PBE0-D3(BJ)/SMD//B3LYP-D4 run on hydrolysis of the Ga–As bond in the GaAs cluster model Ga(OH)2(H2O)-AsH2 by H2O in aqueous solution, hydrolysis in pure water, 3 additional explicit water molecules (remark: this method missed its lab check; the change with temperature is unreliable; rough, as its top isn't a saddle; the metal has fewer neighbors than in many solids, so may react far more easily than its film; the metal may hold too few waters; ωB97M-V's barriers on metals are below measured ones) finished: log10 of the per-bond transition state theory rate in s⁻¹ at 80 °C in pure H2O = -2.0, log10 of the per-bond transition state theory rate in s⁻¹ at 160 °C in pure H2O = -0.6